First-principles data

GGA-PBEsol run on Na2CuAs [Cmcm], +1% uniaxial strain along [001] finished: volume = 20.6 Å³ per atom
r²SCAN run on InGa3As4 [Pmm2] finished: volume = 24.1 Å³ per atom